HISS predicts that oxygen vacancy near the interface of silicon (110) with SiO₂ (4.7 Å into the amorphous SiO2 from interface 2, at a site bonded to 2 Si) (remark: one site in one model; one charge is only metastable; the same calculation in HSE06 missed its lab check) has a transition level above valence band of Si (+2/0) of -0.79 eV and a transition level above valence band of Si (+1/0) of -2.33 eV.